crystal & symmetry & method & result \\
\hline
ScFeGa5 & P4/mmm & r²SCAN & V/N 16.2 Å³/atom \\
pyrite-type magnesium fluoride(111) surface & - & r²SCAN+rVV10 & ionisation energy 9.42 eV \\
La3ScO6 & R-3 & r²SCAN & r2SCAN high-frequency relative permittivity 4.10 \\
ScCd$_{15}$ & P4/mmm, No. 123 & r²SCAN & net spin moment 0.00 μ_B/atom \\